We ran r2SCAN on TiAlO3 (space group R-3) (+1.5% biaxial strain in the (0001) plane) and found that its relative change in the (0001) interplanar spacing is -1.107 %.
When AgAu₃CuSn₃ (space group P3m1) is calculated with PET-OMat-S (machine-learned potential), the elastic stiffness coefficient c44 is 25.84 GPa and the Poisson's ratio (Hill) is 0.404.
We ran PBEsol on Al₅PdTb (space group P4/mmm) and found that its polycrystalline transverse sound velocity is 3.509 km/s and its Debye temperature ΘD from the average sound velocity is 442.5 K.
When antifluorite GeMg₂ is calculated with HSE06, the volume is 21.6 Å3/atom.
We ran PET-MAD-S 1.6 (machine-learned potential) on AgSnZr (space group P6̄2m) and found that its bulk modulus K is 98 GPa.
We ran PBEsol on Ga₃LaZn (space group I4̄m2) (shear strain of +3.6% between the [100] and [001] directions) and found that its average DOS within approximately ±0.2 eV of the Fermi level is 0.262 states/eV per atom, its strain energy Es is 1.497 meV per atom and its shear stress τ is 1.194 GPa.
When Al₂As₅BGaIn (space group Cm) is calculated with vdW-DF2, the calculated E_gap is 0.61 eV.
We ran r2SCAN on Bi2SnO5 (space group Cmc21) and found that its median optical transition energy is 6.886 eV.
When Hf₂PtSe₁₀Zr₂ (space group P3m1) ([112̄0] axis strained uniaxially by -0.75%) is calculated with BEEF-vdW, the calculated E_gap is 0.18 eV.
When AlCu₂Ti (space group P4/mmm) (P4/mmm ordering, 33% unlike pairs) is calculated with r2SCAN, the average DOS within approximately ±0.4 eV of the Fermi level is 0.518 states/eV per atom, the spin polarization near EF is 13.55 %, the maximum spin magnetic moment on a single atom is 0.655 Bohr magnetons and the ΔE relative to the Fm3̄m configuration is 107.0 meV per atom.
When LiAlSn2O6 (space group Pmm2) is calculated with SevenNet-l3i5 (machine-learned potential) (remark: without LO-TO splitting), the highest phonon wavenumber at q = 0 (without LO–TO splitting) is 893 cm⁻¹.
When BaSnHf2O6 (space group Fm-3m) is calculated with r2SCAN, the hole eff. mass (directional harmonic avg.) is 0.905 mₑ.